First-principles data

r²SCAN run on Ti8Rh3Pd (P4/mmm) finished: states at the Fermi level per eV per atom of its element (Ti 3d) = 0.48, states at the Fermi level per eV per atom of its element (Rh 4d) = 0.20, states at the Fermi level per eV per atom of its element (Pd 4d) = 0.26
r²SCAN run on CrMn₂Ru (Fm-3m, #225) finished: states at the Fermi level per eV per atom of its element (Cr 3d) = 0.23, states at the Fermi level per eV per atom of its element (Mn 3d) = 0.17, states at the Fermi level per eV per atom of its element (Ru 4d) = 0.51
r²SCAN run on C₂GaSSc₄ (P-6m2, #187) finished: states at the Fermi level per eV per atom of its element (Sc 3d) = 0.28, states at the Fermi level per eV per atom of its element (Ga 4s) = 0.044, states at the Fermi level per eV per atom of its element (Ga 4p) = 1.25, states at the Fermi level per eV per atom of its element (C 2p) = 0.041, states at the Fermi level per eV per atom of its element (S 3p) = 0.004
r²SCAN run on AuBa₂In₄Pd₃ (P-4m2, #115) finished: states at the Fermi level per eV per atom of its element (Ba 5d) = 0.60, states at the Fermi level per eV per atom of its element (Pd 4d) = 0.18, states at the Fermi level per eV per atom of its element (Au 5d) = 0.084, states at the Fermi level per eV per atom of its element (In 5s) = 0.068, states at the Fermi level per eV per atom of its element (In 5p) = 0.70